Simulation summary

crystal	system	theory	remark	result
the reaction cyclo[CH(SiI3)CHCHCHCH]* → (Cp)* + SiI3* on Si-terminated ZrSi2(021) (axes c < a < b)	-	r2SCAN+rVV10//rev-vdW-DF2	not checked against measurements	reaction energy with each species adsorbed separately -0.56 eV
reaction Ni(EtCp)2* → Ni(cyclo[C(CHCH3)CHCHCHCH])(EtCp)* + H* on Ni/Si-terminated NiSi(010) (axes b < a < c)	-	rev-vdW-DF2	this method puts whole depositions too far uphill; an adsorbate's ring lies on the surface, and has nearly left its metal	reaction energy with each species adsorbed separately -1.39 eV
Si$_{2}$H$_{6}$* → 2 SiH$_{3}$* over the (111) face of C54-structured TiSi$_{2}$, Si-terminated and bearing 1.7 C$_{6}$H$_{6}$ per nm²	periodic surface cell of 1.82 square nanometres	rev-vdW-DF2	not checked against measurements; an adsorbed state may be short-lived; it may split as it lands	reaction energy with each species adsorbed separately -0.32 eV
amorphous phase of Si$_{4}$O$_{5}$N$_{2}$	reaction Si-O + H2 → Si-H + H-O of one molecule with one Si-O bond, one representative site, d(Si–O) = 1.63 Å, ∠Si–O–Si = 152°, attacked Si bound to 2 O + 2 N, leaving O to 2 Si	r2SCAN+rVV10	this method missed its lab check on reaction energies; a learned potential made the glass	net reaction energy E$_{rxn}$ (reference: molecule in vacuum and empty glass matrix, negative values favorable) 2.10 eV
otherwise clean InN(10-10)	reaction CH3* → CH2* + H* (decomposition of an adsorbed fragment; the group's H moves to a surface N atom that is three or more bonds from its site, and its C atom bonds to a surface In atom that is two bonds from its site) at two bonded surface atoms (In-CH3 and N-H), 1.61 nm² cell	rev-vdW-DF2//r2SCAN+rVV10	not checked against measurements	ΔE$_{rxn}$ 0.16 eV; reaction energy for forming the product at the most favorable site found -0.98 eV
α-cristobalite SiO2(101) with 4.9 single silanols per nm²	reaction O-InMe2* + H2O2 → O-InMe(OMe)* + H2O (oxidant's insertion; following O-H* + InMe3 → O-InMe2* + CH4; the grafted In is bonded to one O and one OH of the surface), 1.63 nm² cell	RPBE//r2SCAN+rVV10	not checked against measurements; other bonds change too	energy of reaction ΔE$_{r}$ (reactants and products both separated) -2.59 eV; reaction energy ΔE$_{r}$ before product desorption, referenced to the separated reactants -2.82 eV; volatile by-product desorption energy 0.23 eV
O transfer from adsorbed HCHO to the surface, leaving adsorbed CH$_{2}$, on Ir(111) already bearing 1.9 MeCp ligands per square nanometer	periodic surface cell of 1.61 square nanometres	RPBE//rev-vdW-DF2	not checked against measurements; an adsorbed state may be short-lived	reaction energy with each species adsorbed separately 0.01 eV
cyclo[C(CHCH$_{3}$)CH(O)CHCHCH](ads) + O(ads) → cyclo[C(CHCH$_{2}$)CH(O)CHCHCH](ads) + OH(ads) on Rh(100)	-	rev-vdW-DF2	not checked against measurements	reaction energy with each species adsorbed separately -0.38 eV
clean (110) surface of W	reaction Si2H6 → SiH3* + SiH3* (dissociative adsorption), 1.13 nm² simulation cell	r2SCAN+rVV10	not checked against measurements	E(product) − E(separated reactants) -5.68 eV
reaction Zr(N(CH3)2)2(Cp)* → Zr(N(CH3)2)(Cp)* + N(CH3)2* on Al-terminated D023-ZrAl3(110)	-	rev-vdW-DF2	this method puts whole depositions too far uphill	reaction energy with each species adsorbed separately -0.78 eV
the reaction SiFCH3* → SiCH3* + F* on Mo/Si-terminated tetragonal MoSi2(110)	-	optB88-vdW//rev-vdW-DF2	not checked against measurements	reaction energy with each species adsorbed separately 0.08 eV
reaction Ru(dmbd)* → Ru(CH3C(CH)C(CH2)CH3)* + H* on Al/Ru-terminated RuAl(110)	dmbd: 2,3-dimethylbutadiene	optB88-vdW//rev-vdW-DF2	this method puts whole depositions too far uphill	reaction energy with each species adsorbed separately -0.01 eV
ligand-dissociation step Al(acac)(CH$_{3}$)* → Al(acac)* + CH$_{3}$* over Pt(111)	acac: acetylacetonate	RPBE//rev-vdW-DF2	this method puts whole depositions too far uphill	reaction energy with each species adsorbed separately -0.54 eV
the reaction HCHO* → CH2* + O* on Mo(110) precovered with 6.2 I per nm²	1.12 nm² cell	r2SCAN+rVV10//rev-vdW-DF2	not checked against measurements	reaction energy with each species adsorbed separately -1.84 eV
formation of SiH$_{3}$SiH$_{2}$SiH$_{2}$* and HF* from Si$_{3}$H$_{8}$* and F* on the silicon-terminated HfSi(210) surface (indexed with b < c < a)	-	rev-vdW-DF2	not checked against measurements; an adsorbate has partly split	reaction energy with each species adsorbed separately 1.11 eV
reaction Cu(acac)2* → Cu(CH3C(O)CHC(CH2)O)(acac)* + H* on Al/Cu-terminated η2-CuAl(001) (axes b < c < a)	acac: acetylacetonate	rev-vdW-DF2	this method puts whole depositions too far uphill	reaction energy with each species adsorbed separately -0.75 eV
fluorinated monoclinic HfO2(-111), with 18.3 F per nm²	ligand transfer F* + SiBr4 → Br* + SiFBr3, which hands Br to a top Hf atom (originally bonded to 5 F and 3 O), 1.31 nm² cell	HSE06-D3(BJ)//r2SCAN+rVV10	not checked against measurements; the product has a lower form; the starting site has a lower form; the surface is metastable, as it has a lower form	reaction energy at infinite separation of both reactants and products 1.00 eV; ΔE$_{des}$ of the gaseous product 1.08 eV
reaction Hf(CH3)(NH3)Cp2* → Hf(CH3)Cp2* + NH3* on Hf/N-terminated HfN(100)	-	rev-vdW-DF2	this method puts whole depositions too far uphill	reaction energy with each species adsorbed separately -1.29 eV
amorphous silicon oxycarbide with 9% C and no H (modelled as Si42C10O64)	reaction Si-C + H2S → Si-SH + H-C of one molecule with one Si-C bond, at one 2.05 Å bond picked for a low transition state, with the attacked Si bonded to 2 O and 2 C, and the leaving C to 4 Si at angles of 100°, 101° and 113° to the bond	rev-vdW-DF2 on r2SCAN+rVV10 geometries	the same calculation in r2SCAN+rVV10 missed its lab check on reaction energies; the glass is a bond-switching model	net reaction energy E$_{rxn}$ (reference: molecule in vacuum and empty glass matrix, negative values favorable) 0.20 eV
reaction Mo((CH3)3CNH)((CH3)3CN)(NH)* → Mo((CH3)3CNH)((CH3)3CN)N* + H* on Mo/N-terminated β-Mo2N(001)	-	r2SCAN+rVV10//rev-vdW-DF2	this method puts whole depositions too far uphill	reaction energy with each species adsorbed separately -0.15 eV
reaction O2* → 2 O* on Ru(10-15) precovered with 2.2 tmm per nm²	1.35 nm² cell, tmm: trimethylenemethane	rev-vdW-DF2	not checked against measurements; the layer rearranges into a lower form than its reference; an adsorbed state may be short-lived; it may split as it lands; the search may have missed a lower arrangement of the layer	reaction energy with each species adsorbed separately -3.58 eV
hydroxylated α-Al$_{2}$O$_{3}$(0001) with 15.3 bridging OH per nm²	reaction O-H* + Sn(tBu)(NMe2)3 → O-Sn(tBu)(NMe2)2* + HNMe2 (first ligand exchange), computational cell spanning 1.37 nm^2	HSE06-D3(BJ)//r2SCAN+rVV10	not checked against measurements; other bonds change too	energy of reaction ΔE$_{r}$ (reactants and products both separated) -1.29 eV
clean Si(001)-(2×1) apart from the reaction site	reaction I* + H* → HI(g) (recombinative desorption) at facing atoms of two dimer rows (Si-I and Si-H), 2.36 nm² simulation cell	r2SCAN+rVV10	not checked against measurements; a state with two lone dangling bonds may have a lower, spin-polarized form	reaction energy including product desorption 2.86 eV
InAs(110) surface without adsorbates	reaction Bi (adatom) + As (top layer) → Bi (top layer) + As (adatom) (an adatom's exchange into the top layer), 1.57 nm² simulation cell	r2SCAN+rVV10	not checked against measurements	ΔE$_{rxn}$ 0.70 eV